At the r2SCAN with half a core hole level, an O atom (neighbours Ga at 1.88 Å (which has 4 O), Ga at 1.93 Å (5 O), Ga at 1.98 Å (5 O)) in a-InGaO (In:Ga = 1:1) (melt-quench model no. 2, without defects, 1 eV smearing, energy calibration from the experimental ZnO peak position) (remark: not checked against measurements; a learned potential made the glass) shows an O K-edge peak absorption cross section (single peak) of 1.27 Mb.

At the r2SCAN with half a core hole level, an O atom (neighbours Ga at 1.83 Å (which has 4 O), Ga at 1.89 Å (5 O), Ga at 1.95 Å (5 O)) in underdense amorphous InGaZnO4 of density 5.24 g/cm³ (melt-quench model no. 1, without defects, 1 eV smearing, energy calibration from the experimental ZnO peak position) (remark: not checked against measurements; a learned potential made the glass) shows an O K-edge XAS peak cross-section (1st of 4 peaks) of 1.09 Mb, a peak absorption cross section at the oxygen K edge (2nd peak out of 4) of 1.01 Mb, a σ_peak (O K-edge XAS, peak 3 of 4) of 0.90 Mb and an O K-edge absorption cross section at the 4th of 4 peaks of 0.97 Mb.